TASK gives an As vacancy near the interface of Al2O3 on As-terminated In0.5Ga0.5As(001) (9.7 Å into the In0.5Ga0.5As from interface 1, the upper As-terminated (001) face of In0.5Ga0.5As against Al2O3, at a site bonded to 2 Ga + 2 In) (remark: one site in one model; a metastable level in HSE06; not converged with the cell's size; the same calculation in HSE06 missed its lab check) a 0/-1 CTL relative to the In0.5Ga0.5As VBM of 0.64 eV.